Formula, Case, Functional, Remark, 0/-1 CTL relative to the Si0.25Ge0.75 VBM [eV]
interstitial H near the interface of SiO2 on relaxed Si0.25Ge0.75(001), "5.7 Å into the amorphous SiO2 from interface 2, bonded to 1 O at charge +1, bonded to 1 Si at charge -1", HISS, one site in one model; one charge is only metastable; its depth differs with its charge; the same calculation in HSE06 missed its lab check, -0.20